First-principles data

oxygen vacancy in amorphous In–Ga–Zn–O (In:Ga:Zn = 5:1:3), electron chemical potential at the CBM, ½O₂ as the reservoir / HSE06 (relaxed in HSE06) (remark: a learned potential made the glass; not checked against measurements) / inter-sample standard deviation of the defect formation energy at its most stable site, charge +2 0.16 eV
an extra Ca atom in amorphous Ta3N5, charge +2, Fermi level at mid-gap, mean over cells' lowest sites / DD-PBE0 on r²SCAN geometries (remark: not checked against measurements; a learned potential made the glass) / E_sol (ref. free Ca atom) -6.67 eV
HfZrO₄ [Pc, #7], (Sr(Hf)–Ti(Hf)) defect complex, alloy with ordered site occupancies, energetically preferred defect structure taken separately for each charge / DFT-r2SCAN (remark: the pair may not be bound; not checked against measurements) / defect relaxation volume in charge state -3 at EF = E_VBM 15.9 Å^3 / relaxation volume in charge state -3 with the Fermi level at the conduction band minimum 9.6 Å^3
Au(111) (clean surface), ordered monolayer of the carboxylic acid C7H5F9O2 (R-COOH → RCOO* + ½ H2, R = 1H,1H,2H,2H-perfluorohexyl), 1-molecule cell, 2.29 molecules/nm² / rev-vdW-DF2 (remark: this kind of calculation missed its lab check; without the herringbone reconstruction) / monolayer thickness (top atom of the uncoated surface to top atom of the molecules, excluding H) 7.2 Å
freestanding (001)-oriented monoclinic HfO₂ (P21/c) thin film with a thickness of 6 cation layers, 2×1 supercell, non-passivated, 2 Nd_Hf and 1 V_O in each 53 Å² cell, dopants placed in the outermost cation layer / r²SCAN+rVV10 (remark: not checked against measurements; includes a lasting rearrangement of the host) / mean effective co-ordination number of neodymium 4.65 / mean distance from Nd to its bonded neighbours 2.329 Å / mean Nd Bader charge 2.16 e / smallest neodymium–neodymium spacing 4.57 Å / min. V_O–Nd spacing 2.28 Å / mean change in the vectors of bonds distant from the dopant sites 0.03 Å
amorphous In-Zn mixed oxide with a molar In-to-Zn ratio of 1:5, H atom (of a hydroxyl; nearest O at 0.994 and 3.08 Å; its O has Zn at 1.91 Å (which has 4 O), Zn at 1.94 Å (4 O), Zn at 2.13 Å (5 O)) at interstitial H (charge -1; as a hydroxyl; nearest metals Zn at 2.0 Å, Zn at 2.3 Å, Zn at 2.5 Å, Zn at 2.5 Å and Zn at 2.8 Å) / HSE06 on r²SCAN geometries (remark: such values missed their lab check, which had only other elements; a learned potential made the glass; it may ionize in a larger cell; metals trap two of the electrons, and in HSE06 such forms are almost never as stable as charge +1) / C_Q(²H) 0.215 MHz / asymmetry parameter of the nuclear quadrupole interaction 0.07
GaN, (Fe(Ga)–O(N)) defect complex, charge +1, spin 5/2, about Cs symmetry, nucleus: Fe with 3 N at 1.94 Å and 1 O at 2.03 Å, part of the defect and with the most spin / DFT-HSE06 (remark: transition-metal guests' couplings missed their lab check; the orbital term is left out, and may be large) / isotropic hyperfine constant a of iron-57 -13.9 MHz / axial component T of the ⁵⁷Fe hyperfine tensor (A∥ = a_iso + 2T) -0.09 MHz
inward transport of nitrogen atoms at the (100)-oriented molybdenum surface, weakest-bound N_ads of 4 per cell (5.0 atoms nm⁻²), starting in the first 2.15 Å below the surface and ending 2.15–4.3 Å below it, both at minimum-energy sites, coadsorbates staying on the surface / r²SCAN+rVV10 on rescaled rev-vdW-DF2 geometries (remark: not checked against measurements) / overall ΔE‡ (no ZPE correction) 1.89 eV
Ge(001)-(2×1)-Cl surface, reaction AsH3(g) + Cl* → AsH2* + HCl(g) (exchange with a surface group; the two bonds swap partners) at a surface Sn atom next to Ge, lateral cell area of 2.56 nm² / r²SCAN+rVV10 (remark: not checked against measurements) / reactant adsorption energy (negative if bound) -0.21 eV / E_rxn (separated products vs. separated reactants) -0.08 eV / reaction energy from separated reactants to adsorbed products, before desorption -0.18 eV / product desorption energy 0.11 eV
formation of Ni* and cyclo[C(CHCH₃)CHCHCHCH]* from Ni(cyclo[C(CHCH₃)CHCHCHCH])* on the Ni₂Al₃(101̄1) surface terminated by Al atoms / optB88-vdW//rev-vdW-DF2 (remark: the same calculation in rev-vdW-DF2 missed its lab check; the surface itself rearranges) / activation energy from the adsorbed reactant 1.27 eV
bare Si(001)-2×1, reaction Ge2H6(g) → Ge2H5* + H* (dissociative adsorption) at facing atoms of two dimer rows (bare Si and bare Si), lateral cell size 2.36 nm² / r²SCAN+rVV10 (remark: its k-points omit Γ, so the gap may be too wide) / position of the slab's highest filled level on the vacuum scale prior to the reaction step -5.35 eV / vacuum-aligned lowest empty level of the slab before the surface reaction -4.77 eV
O-site F in amorphous In-Ga mixed oxide ([In]:[Ga] = 1:5) / HISS (remark: a learned potential made the glass; not checked against measurements) / standard deviation over sites of the Fermi level, counted upwards from the conduction band minimum, at which the ion takes two electrons and parts into a neutral O vacancy and a distant ion (charge +1) 0.24 eV
distorted, bare (100) slab of cubic TaN, surface Ta atom (bonded to 5 N, and to F of the adsorbate; 0.6 Å below the adsorbate-free surface's top heavy atom; one of 2 alike) beside intact adsorbed BF3, surface coverage 0.65 nm⁻² / r²SCAN on r²SCAN+rVV10 geometries (remark: the thin slab distorts; the surface is metastable, as it has a lower form) / ground-state QTAIM charge of Ta 1.77 e / Bader charge on Ta in the core-hole state, including the charge of the hole 1.28 e
oxygen interstitial near the heterointerface of an amorphous SiO₂ film on amorphous InGaZnO₄, on the a-InGaZnO₄ side, 3.7 Å from interface 1, bonds: 1 O at charge +2, 2 Ga and 1 In at charge -2 / DFT-HSE06 (remark: one site in one model; a metastable level; the glass itself may hold the carrier; includes a wider rearrangement of the stack; not converged with the cell's size; its depth differs with its charge; this method missed its lab check; includes rebonding) / unrelaxed trap level (+1 → +2, initial-state geometry) above the valence band top of amorphous InGaZnO₄ 0.01 eV / E_relax after vertical transition (+1 → +2) 2.11 eV / mass-weighted distortion ΔQ (+2/+1) 10.9 amu^½ Å
perovskite BaTiO3 with 2 Gd for Ba and 1 Ba vacancy in 8 formula units, lowest arrangement found, stress-free, space group P4mm, pseudocubic axes a ≤ b ≤ c / r²SCAN+rVV10 (remark: not checked against measurements; functionals give different forms of the perovskite cell; includes local shifts around the defects) / site-averaged Ti polar displacement δa 0.000 Å / avg. Ti polar shift ∥ b 0.000 Å / c component of the average Ti polar displacement 0.283 Å
amorphous In-Ga oxide (In:Ga = 2:1), O atom (bonded to 3 In and 1 Ga at 1.96 to 2.29 Å), defect-free, quenched sample 3 / LAK on r²SCAN geometries (remark: such values missed their lab check; a learned potential made the glass) / C_Q(¹⁷O) -2.36 MHz
beta-Ga₂O₃ [C2/m, #12], (C(O)–Cl(O)) defect complex, charge 0, spin 1/2, on the O site with 3 Ga at a mean 1.91 Å and the O site with 4 Ga at a mean 2.01 Å, about Cs symmetry, nucleus: Cl with 3 Ga at 2.21 to 2.49 Å, part of the defect, 2.92 Å from the atom with the most spin / DD-PBE0 on HSE06 geometries (remark: this charge is never the stable one) / CQ(³⁵Cl) -17.1 MHz / spin-up minus spin-down electron count in the atom's Voronoi cell 0.009 electrons
H interstitial near the interface of fully strained Al₀.₅Ga₀.₅N on GaN(0001), 6.3 Å into Al₀.₅Ga₀.₅N from interface 1, Ga-face (0001) GaN against Al₀.₅Ga₀.₅N, bonded to 1 Ga + 1 N at charge +1 and to 1 Al + 2 Ga at charge -1 / DFT-r2SCAN (remark: one site in one model; shallow levels aren't counted; its depth differs with its charge) / stable charge state at the VBM of GaN 1 e / thermodynamically stable charge state at EF = E_CBM in GaN -1 e
Be-doped antipolar orthorhombic Pbca HfO₂ with 3.12% Be on the cation sites and 1.56% charge-compensating O vacancies on the O sites, epitaxially strained to the (001) plane of the polar phase at 0% biaxial strain, in its own lowest-energy orientation, single Hf₃₁BeO₆₃ SQS / HSE06 on r²SCAN+rVV10 geometries (remark: not checked against measurements) / highest occupied state relative to that of the polar Pca2_1 film (anion alignment) -0.03 eV / lowest unoccupied level relative to that of the polar Pca21 film, aligned at the anions -0.16 eV
cubic SiC (3C, F-43m) doped with 7.6×10²⁰ cm⁻³ Tl (1.56% of the C sites), periodic charge-neutral doping, pristine r2SCAN lattice constants, SOC not included / TASK on r²SCAN geometries (remark: not checked against measurements) / calculated centroid of the lowest majority-spin in-gap impurity band above the VBM 1.33 eV / calculated E_min(IB, majority spin) − E_VBM for the lowest in-gap impurity band 1.18 eV / calculated top of the lowest majority-spin impurity band in the gap above the valence band edge 1.84 eV / electron occupancy of the lowest spin-up (majority) impurity band in the gap 100 % / localisation on the Tl atom of the lowest majority-spin in-gap impurity band 32 % / fraction on the neighbours of Tl of the lowest majority-spin impurity band in the gap 25 %
SiOCN (amorphous, 11 at% H, model formula Si₄₀O₄₀N₁₈C₁₀H₁₄), reaction Si-N + CH3OH → Si-OCH3 + H-N of one molecule with one Si-N bond, at one 1.74 Å bond picked for a low transition state, with the attacked Si bonded to 1 O and 3 N, and the leaving N to 3 Si at angles of 110° and 115° to the bond, in the product / r²SCAN+rVV10 (remark: the glass is a bond-switching model; the attacked bond doesn't fully break) / QTAIM charge of the attacked Si center 3.16 e / atoms-in-molecules (AIM) net charge of the leaving nitrogen -2.06 e / Bader effective charge of the O atom originating from the molecule -1.37 e / Bader charge of the transferred hydrogen 0.51 e
gaseous Rh(Me-amd)(cod), name: (1,5-cyclooctadiene)(N,N'-dimethylacetamidinato)rhodium / binary-encounter-Bethe (BEB) theory on G0W0 levels//ωB97X-D3(BJ) (remark: not checked against measurements) / rate coefficient for ionization by electron impact (Maxwell–Boltzmann distribution, k_BT_e = 2 eV) 2.7e-15 m³/s / rate coefficient for ionization by electron impact (Maxwell–Boltzmann distribution, k_BT_e = 3 eV) 1.6e-14 m³/s / rate coefficient for ionization by electron impact (Maxwell–Boltzmann distribution, k_BT_e = 5 eV) 8e-14 m³/s / rate coefficient for ionization by electron impact (Maxwell–Boltzmann distribution, k_BT_e = 10 eV) 3.6e-13 m³/s
amorphous In-Zn mixed oxide with a molar In-to-Zn ratio of 5:1, O atom (bonded to 3 In and 1 Zn; 2.94 Å from the defect) at an O vacancy with one H 2.3 Å away (charge -1; as H on metal; the missing O was bonded to 1 In and 2 Zn; the metals nearest to the vacant site are Zn at 1.5 Å, Zn at 1.6 Å, In at 1.8 Å, In at 3.0 Å and In at 3.7 Å) / HSE06 on r²SCAN geometries (remark: such values missed their lab check; a learned potential made the glass; it may ionize in a larger cell; metals trap two of the electrons, and in HSE06 such forms are almost never as stable as charge +1) / C_Q(¹⁷O) 2.07 MHz
amorphous SiO2 with 2.1 OSiMe3 and 2.1 OH per nm², etch step (*O)3Si(OH) + HF(g) + NH3(g) → (*O)3SiF + H2O(g) + NH3(g) (HF replacing OH, with NH3 as the proton's relay), at the Si that starts bonded to O at 1.60, O at 1.61, O at 1.62 and O at 1.65 Å, whose 1.62 Å bond breaks, 1.45 nm² cell / HSE06-D3(BJ)//r²SCAN+rVV10 (remark: not checked against measurements; a proton is already shared or passed in the adsorbed state; one patch of a glass that a learned potential made; one site of one small amorphous model) / E_coads (both molecules before reaction, negative when bound) -1.40 eV
NbN [P6̄m2, #187], migration of the Ag interstitial / DFT-r2SCAN (remark: not checked against measurements; a lower, disordered structure isn't counted) / Em in the (001) plane 1.54 eV / Em (3D) 2.28 eV / formation energy of the highest transition state for Ag migration, referenced to bulk Ag 15.07 eV
In-Ga-Zn oxide (amorphous, 2:1:2 metal atomic ratio), O atom (bonded to 1 In, 1 Ga and 1 Zn; 3.14 Å from the defect) at interstitial H (charge -1; as H on metal; nearest metals In at 1.8 Å, In at 2.2 Å, Ga at 2.7 Å, Zn at 2.8 Å and Ga at 2.9 Å) / HSE06 on r²SCAN geometries (remark: such values missed their lab check; a learned potential made the glass; usually not the lowest form at this charge) / C_Q(¹⁷O) 4.38 MHz
C [Fd3̄m, #227], vanadium on a lattice site, charge -1, spin 1, about Td symmetry, nucleus: V with 12 C at 1.82 to 2.57 Å, part of the defect and with the most spin / DD-PBE0 on HSE06 geometries / spin-up minus spin-down electron count in the atom's Voronoi cell 1.653 electrons
O vacancy near where Al₂O₃ meets the cation-terminated (001) face of In₀.₅Ga₀.₅As, 5.8 Å into the amorphous Al2O3 from interface 1, the upper cation-terminated (001) face of In0.5Ga0.5As against Al2O3, total charge 0, reaction: the O vacancy + H2 → 2 H on its cations / r²SCAN + harmonic transition-state theory (remark: one path at one site in one model; the H2 is bound to the site; only H's modes are counted, with one too many at the saddle; no tunnelling; not checked against measurements) / reverse H/D kinetic isotope effect at 125 °C 1.3 / reverse H/D kinetic isotope effect at 400 °C 1.1
gas-phase reaction of W(CO)₅ with HBr giving the oxidative-addition product WHBr(CO)₅ / CCSD(T)//ωB97X-D3(BJ) (remark: the same calculation in ωB97M-V missed its lab check on transition metals' reaction enthalpies; the path may end in a higher isomer of the product) / enthalpy of reaction at 298 K -131.9 kJ/mol
amorphous In-Ga mixed oxide with a molar In-to-Ga ratio of 1:1, O atom (bonded to 1 In and 2 Ga; 3.36 Å from the defect) at interstitial H (charge +1; as a hydroxyl; nearest metals Ga at 2.5 Å, In at 2.7 Å, In at 2.7 Å, Ga at 2.8 Å and In at 3.1 Å) / HSE06 on r²SCAN geometries (remark: such values missed their lab check; a learned potential made the glass) / C_Q(¹⁷O) 4.97 MHz
surface-fluorinated rutile-type SnO₂(110) with an areal F density of 9.3 nm⁻², ligand transfer F* + AlCl2(CH3) → Cl* + AlFCl(CH3), which hands Cl to a top Sn atom (originally bonded to 5 O and 1 F), A = 1.29 nm² per surface cell / HSE06-D3(BJ)//r²SCAN+rVV10 (remark: r2SCAN+rVV10 missed its lab check on barriers; a lower path may exist; sensitive to the slab's thickness; the product has a lower form) / max_(i<j) (Ej − Ei) along the reaction path, including desorption 2.95 eV
single tantalum atom on the (100) face of aluminum / r²SCAN+rVV10 (remark: a lower site may have been missed; the adatom is metastable, as it's lower once it enters or rearranges the surface; probably depends on the cell's size) / adatom–surface-atom exchange energy -2.586 eV